Computed values

HSE06 run on orthorhombic TaMoRuCo₄Rh (space group Amm2, orthorhombic) finished: V/N = 12 Å³ per atom
HLE17 run on Ni8AgAu3 (space group P-6m2) finished: magnetization M = 0.3 μB/atom
PBEsol run on Ag2CdSiS2Se2 (space group C2), +0.8% biaxial strain in the (001) plane finished: strong-absorption onset (α = 10 μm⁻¹) = 2.263 eV, optical reflectivity at a wavelength of 589 nm = 27.46 %, real part of the complex refractive index at 589 nm = 3.153, extinction coefficient κ (λ = 589 nm) = 0.372, real part of the complex refractive index at 193 nm = 2.119, extinction coefficient κ (λ = 193 nm) = 1.822
r2SCAN+rVV10 run on monoclinic Nb₂ReS₃Se₃ (space group Cm, monoclinic) finished: density of states N(E) averaged over approximately EF ± 0.2 eV = 0.369 states/eV per atom